Computed values

crystal; symmetry; system; method; result
trigonal InAl5As4Sb2; P3m1; Sn atom occupying an Al lattice site (site 4 of 5), 1 out of 20; DFT-r2SCAN; "lattice constant a 4.184 Å; lattice constant c 20.70 Å; mean distance from the doped site to its 4 nearest neighbours 2.747 Å; change in volume per atom 1.220 %"
SnSiGe2; Pmc21; -; DFT-r2SCAN; "lattice constant a 4.095 Å; lattice constant b 7.117 Å; lattice constant c 6.778 Å"